Calculated properties

[r2SCAN] SrInAlF6 (No. 149): mean Bader charge on strontium atoms = 1.73 e, mean Bader charge on indium atoms = 0.97 e, mean Bader charge on aluminum atoms = 2.63 e, mean Bader charge on fluorine atoms = -0.89 e
[r2SCAN] Ba2Pd(AsO4)2 (No. 12): minimum arsenic–oxygen bond distance d_min = 1.66 Å, minimum palladium–oxygen bond distance d_min = 2.02 Å, minimum barium–oxygen bond distance d_min = 2.61 Å
[r2SCAN+rVV10] Sn3Se2S2 (No. 12): shear modulus μ = 18.9 GPa, E = 48.2 GPa, Poisson ratio (ν) = 0.27, mass density = 5.34 g/cm3, K = 29.6 GPa, elastic anisotropy index Aᵁ = 2.1
[r2SCAN+rVV10] CsMnSe2 (C2/c): number of electrons in occupied 5p states per Cs atom = 6.0, normalized first moment of the occupied Cs 5p projected density of states about the VBM = -8.33 eV, number of electrons in occupied 3d states per Mn atom = 5.4, normalized first moment of the occupied Mn 3d projected density of states about the VBM = -2.67 eV, number of electrons in occupied 4p states per Se atom = 4.8, normalized first moment of the occupied Se 4p projected density of states about the VBM = -2.15 eV
[r2SCAN] Pu(OH)2Br (No. 11): energy above hull (E_hull) = 0.0 meV/atom, crystal binding energy relative to isolated atoms = 4.52 eV/atom, mass density = 7.35 g/cm3, SOC-corrected formation energy = -2.012 eV/atom
[r2SCAN] La2Au6Si3 (No. 189): ρλ product along the least favorable axis = 27.4 ×10⁻¹⁶ Ω m²
[r2SCAN+rVV10] Y6Bi3SbTe2 (No. 12): width of the energy range where the principal components of Re ε differ in sign = 0.00 eV, average interband ε₂ between 800 and 2500 nm = 2.3
[r2SCAN] PdInGa (No. 62): volume per atom = 18 Å^3/atom
[r2SCAN] NaBa3Si23 (No. 223): calculated band-gap energy = 0.0 eV; vs experiment: band gap = 0 eV (type I clathrate, a metal, no gap)
[r2SCAN] Sc5AgAu4 (P4/mmm): E_form = -0.7 eV/atom
[r2SCAN] CsK2Mg2F7 (I4/mmm): minimum magnesium–fluorine bond distance d_min = 1.97 Å, minimum potassium–fluorine bond distance d_min = 2.61 Å, minimum cesium–fluorine bond distance d_min = 2.88 Å
[r2SCAN] Y3Cu4Zn2 (No. 12): E_form = -0.3 eV/atom
[r2SCAN] Ni6CuZn (No. 187): stiffness coefficient c11 = 309 GPa, stiffness coefficient c12 = 167 GPa, stiffness coefficient c13 = 113 GPa, stiffness coefficient c33 = 370 GPa, stiffness coefficient c44 = 63.1 GPa
[r2SCAN+rVV10] wurtzite cadmium(II) selenide: dE_g/dP = 43.1 meV/GPa, calculated volumetric deformation potential of the energy gap = -2.33 eV, calculated change in the smallest direct energy gap per unit volumetric strain = -2.33 eV, K = 53.9 GPa; vs experiment: pressure slope of the gap = 50 meV/GPa (direct), bulk modulus = 55 GPa
[r2SCAN+U] Ag3NiF6 (No. 14): E_form = -1.6 eV/atom
[r2SCAN] La3RhAl3Si2 (P-62m): ρλ product along the least favorable axis = 42.5 ×10⁻¹⁶ Ω m²
[r2SCAN] Y2Ir5GeB2 (P4/mbm): reflectance at 450 nm = 48 %, reflectance at 550 nm = 49 %, reflectance at 633 nm = 47 %, reflectance at 650 nm = 47 %
[r2SCAN+U+rVV10] Fe2(TeO3)Cl2 (No. 11): net magnetization = 0.0 μB/atom
[r2SCAN+rVV10 shifted to the HSE06 gap] Rb2MgPo2 (No. 72): calculated absorption edge offset above Eg = 0.21 eV, direct absorption onset at α = 10 μm⁻¹ = 3.34 eV, absorption coefficient at 589 nm from direct transitions = 0.00 per μm, limiting efficiency of a 0.5-micrometre-thick solar cell based on the direct absorption spectrum = 12.6 %
[r2SCAN+rVV10] Fr2TlInCl6 (No. 225): calculated band-gap energy = 2.8 eV
[r2SCAN] YZr2Fe9 (No. 166): nearest-neighbour Fe–Fe distance = 2.47 Å, minimum zirconium–iron bond distance d_min = 2.89 Å, minimum yttrium–iron bond distance d_min = 2.91 Å
[r2SCAN] RhSi4As4 (No. 1): ρλ product along the least favorable axis = 33.4 ×10⁻¹⁶ Ω m²
[r2SCAN+U shifted to the HSE06 gap] LiSrCrF6 (No. 149): long-wavelength refractive index = 1.46, high-frequency dielectric constant = 2.13, real refractive index (589 nm) = 1.47, long-wavelength refractive-index anisotropy = 0.001, Δn(589 nm) = 0.001, Abbe value = 81
[r2SCAN] Sr2Pd3Sn (R-3m): interband ε2 at 3 eV = 6.8, interband ε2 at 5 eV = 5.9